α-cristobalite SiO2(101) with 4.9 single silanols per nm², surface O atom (bonded to H and Si, and to Ga of the adsorbate; donating an H bond to O; 0.1 Å below the adsorbate-free surface's top heavy atom) beside intact adsorbed GaI3, coverage 0.61 per nm² / r²SCAN on r²SCAN+rVV10 geometries / Bader atomic charge q(O) in the electronic ground state: -1.48 e / O Bader charge (core-hole state, incl. hole charge): -0.95 e
beta-gallium(III) oxide in #12, defect pair of Hf replacing Ga and Li replacing Ga, charge -1, on the Ga site with 6 O at 1.94 to 2.07 Å, atom: O with 1 Ga at 1.81 Å, 1 Hf at 1.94 Å and 1 Li at 2.13 Å, 1.9 Å from the defect / r²SCAN / ground-state q_Bader(O): -1.28 e / Δq_Bader(O) relative to the pristine bulk: 0.02 e
monoclinic hafnia, defect pair of In replacing Hf and Si replacing Hf, charge -1 / r²SCAN / avg. Bader charge (2 O sites, 1.3 Å from defect center): -1.47 e / Q_O (Bader, single atom at r = 2.4 Å from the defect centre): -1.50 e / Q_O (Bader, single atom at r = 2.5 Å from the defect centre): -1.34 e / Q_O (Bader, single atom at r = 2.6 Å from the defect centre): -1.28 e / Q_O (Bader, single atom at r = 2.9 Å from the defect centre): -1.35 e / Q_O (Bader, single atom at r = 3.0 Å from the defect centre): -1.51 e
hydroxyl-terminated hexagonal La2O3(0001) with a surface OH density of 10.0 nm⁻², O atom (bonded to H and C; donating an H bond to O) of intact adsorbed acetic acid, coverage 0.83 per nm² / r²SCAN on r²SCAN+rVV10 geometries (remark: one of several forms of this termination; the surface is metastable, as it has a lower form; at best metastable, as a reacted form is lower; a bond of the surface opens) / Bader atomic charge q(O) in the electronic ground state: -1.29 e
bixbyite indium(III) oxide in #206, defect pair of Ga replacing In and Mo replacing In, charge +3, on the In site with 6 O at 2.13 to 2.23 Å / r²SCAN / avg. Bader charge (2 O sites, 2.9 Å from defect center): -1.27 e / Q_O (Bader, single atom at r = 3.5 Å from the defect centre): -1.14 e / Q_O (Bader, single atom at r = 3.7 Å from the defect centre): -1.26 e / Q_In (Bader, single atom at r = 3.8 Å from the defect centre): 1.94 e / Q_O (Bader, single atom at r = 3.9 Å from the defect centre): -1.29 e / Q_O (Bader, single atom at r = 4.1 Å from the defect centre): -1.26 e
rutile titanium dioxide in #136, Hg replacing Ti, charge -2, atom: O with 2 Ti at 1.86 to 1.87 Å and 1 Hg at 2.14 Å, 2.1 Å from the defect / r²SCAN / ground-state q_Bader(O): -1.08 e / Δq_Bader(O) relative to the pristine bulk: 0.09 e
bixbyite Y2O3(111) fluorinated to 3.1 bridge-bonded F atoms nm⁻², surface O atom (bonded to H and 3 Y; 0.7 Å below the adsorbate-free surface's top heavy atom) beside reacted hexafluoroacetylacetone (enol) (split into C5HF6O2 (on Y) and H (on O)), coverage 0.52 per nm² / r²SCAN on r²SCAN+rVV10 geometries (remark: other products may be lower) / Bader atomic charge q(O) in the electronic ground state: -1.41 e / O Bader charge (core-hole state, incl. hole charge): -0.87 e
Si(100)-(2×1), with one H on each dimer atom, O atom (in C6H14O3V; bonded to C and V; one of 2 alike) of the adsorbed product of the step Si-H* + VO(OiPr)3 → Si-VO(OiPr)2* + iPrOH, coverage 0.85 per nm² / r²SCAN on r²SCAN+rVV10 geometries (remark: the product may have lower forms; less sure, as electrons probably drifted into a level that the hole pulls down) / O Bader charge (core-hole state, incl. hole charge): -0.67 e / Bader electrons gained by the adsorbate upon core-hole creation (overestimates the charge transfer): 0.37